Compound  Symmetry  Functional  Remark  Heat of formation [eV/atom]
TaRuNi4  F-43m  LAK  doubtful: it includes the strain energy of another functional's geometry  -0.13
PtTaF<sub>6</sub>  No. 225  DFT-LDA  -  -2.30
Ta<sub>2</sub>NiAs  No. 11  GGA-PBEsol  -  -0.46
Au<sub>2</sub>HgSiS<sub>2</sub>Se<sub>2</sub>  No. 42  GGA-PBEsol  -  -0.16
Ba<sub>3</sub>GaO  No. 221  r2SCAN meta-GGA  -  -1.31
Fe<sub>6</sub>PdPt<sub>3</sub>Ni<sub>4</sub>  No. 1  GGA-PBEsol  -  -0.07
ScS2  P21/c  PET-OMat-S (machine-learned potential)  -  -1.45
CH3BCl5NSi  P21/m  r²SCAN+rVV10  -  -0.94
Bi<sub>6</sub>WO<sub>12</sub>  No. 148  HSE06 hybrid DFT  -  -1.40
Mo<sub>2</sub>ZrS<sub>3</sub>Te<sub>3</sub>  No. 156  rev-vdW-DF2  -  -0.64
InAlAsSb  No. 123  OFR2  -  -0.04
AgLaPbSe3  P2_1/m, no. 11  PET-MAD-S 1.6 (machine-learned potential)  -  -1.20